Calculated properties

| Formula | Symmetry | Case | Method | Volume [Å³ per atom] |
|---|---|---|---|---|
| InGa<sub>3</sub>P<sub>2</sub>Sb<sub>2</sub> | No. 115 | biaxial ε<sub>∥</sub> = -3%, (001) plane | r²SCAN | 24.9 |
| CsAg<sub>2</sub>F<sub>3</sub> | No. 71 | - | MS1 | 19.9 |
| TiPdNiSn | No. 216 | - | M06-SX | 15.2 |
| Al3GaO6 | Pc | -1% uniaxial strain along [010] | r²SCAN | 8.5 |